NaPO2F2 (C2/c, #15)
functional: r2SCAN+rVV10
B_0: 17 GPa

(103)-oriented HgZnAs4 surface (P41, #76)
functional: r2SCAN+rVV10
remark: may be polar
surface formation energy: 0.6 J/m²

NpMn2 (Fd-3m, #227)
functional: r²SCAN
⟨ε_2^inter⟩ (λ = 800–2500 nm): 51.5
average C_abs/V of a small sphere in water (λ = 700–1350 nm): 2.6 μm² per μm³
average C_abs/V of a small sphere in water (λ = 400–700 nm): 13.2 μm² per μm³

Ir2Si (Fm-3m, #225)
functional: linear response in r2SCAN
dimensionless e-ph coupling constant: 0.53

MgSnP2 (P-4m2), (112) surface
functional: r²SCAN
IP: 5.5 eV

disilicon carbide (Si2C) (P42/ncm, #138)
functional: r²SCAN
ΔE_f: 0.0 eV per atom

CsGaTe2 (C2/c, #15), temperature: 300
functional: Boltzmann equation in PET-MAD, on a structure that the potential relaxed and DFT didn't
MLIP-BTE ⟨κ_lat⟩ at 300 K: 0.41 W/(m·K)
largest principal value of the lattice thermal conductivity tensor at 300 K (machine learning interatomic potential, phonon BTE): 0.50 W/(m·K)
lattice thermal conductivity along the least conductive direction at 300 K (BTE, machine-learned potential): 0.23 W/(m·K)
MLIP-based Boltzmann-transport lattice thermal conductivity anisotropy (highest/lowest direction) at 300 K: 2.19
orientation-averaged phonon thermal conductivity at 300 K excluding phonon-isotope scattering (BTE with MLIP force constants): 0.41 W/(m·K)
average fractional linewidth Γ/ω at T = 300 K from the phonon BTE with an ML potential: 3.55 %

Ca2YCu2Si2Se (R-3m, #166), spin-orbit: if heavy
functional: phonons alone in r2SCAN, at 300 K
resistivity due to phonon scattering at 300 K, calculated with the r2SCAN functional and any correction for spin-orbit interaction: 21.75 μΩ-cm
electronic mean free path ℓ at T = 300 K from r²SCAN, with any spin–orbit coupling correction included: 18.1 nm

CuBO2 (I-42d, #122)
functional: r²SCAN
ΔE_f: -1.6 eV per atom

LiPtSb (P63/mmc, #194), spin-orbit: if heavy
functional: Eliashberg theory (on r2SCAN's linear response, with PBEsol's spin-orbit correction)
coherence length ξ of the defect-free superconductor from r2SCAN, with any correction for spin-orbit interaction: 213 nm
r2SCAN Fermi-surface spread of the superconducting gap Δ_k, including any spin-orbit correction: 80 %
λ⟨ω²⟩ (r2SCAN, with any SOC correction): 95 meV²

Ag3Cu3Cd3Sb4S12 (R3, #146)
functional: r²SCAN
ΔE_f: -0.4 eV per atom

cubic gallium antimonide
functional: HSE06
calculated VBM–CBM gap: 0.9 eV
measured: band gap = 0.72 eV (sphalerite, at Γ)